N12 gives Sc replacing Ta in orthorhombic TaFeAs (Pnma) (1 of 8 replaced) (remark: doubtful: it includes the strain energy of another functional's geometry) a substitution energy of -1.04 eV. DFT (PBEsol) predicts that Fe replacing vanadium in pyrochlore Y$_2$V$_2$O$_7$ (1 of 8 replaced) has a substitution energy of 3.07 eV. vdW-DF3-opt2 gives Ga substituting for Si in W2Si (Fddd) (1 in 12) (remark: doubtful: it includes the strain energy of another functional's geometry) a substitution energy of 1.19 eV. SOGGA predicts that Ta replacing Ti (next to 2 Al and 10 Ti) in tetragonal Ti$_8$Al (I4/mmm) (1 of 24 replaced) (remark: doubtful: it includes the strain energy of another functional's geometry) has a substitution energy of 0.18 eV.